Calculations on the reaction MoO2F2* → MoO2F* + F* on Mo(321) with r2SCAN+rVV10//rev-vdW-DF2 (remark: this method puts whole depositions too far uphill) yield a reaction energy E_rxn, non-interacting separate adsorbates of -0.66 eV.